the gas-phase reaction between MoOF4 and BCl3 yielding the addition product Mo(BCl2O)ClF4 was studied in CCSD(T)//ωB97X-D3(BJ) (remark: not checked against measurements; its basis overbinds saddles with such heavy atoms, so the barrier is probably too low), where its transition-state enthalpy at 298 K (relative to the separated reactants, singlet path, step 2 of 2) equals 53.6 kJ/mol.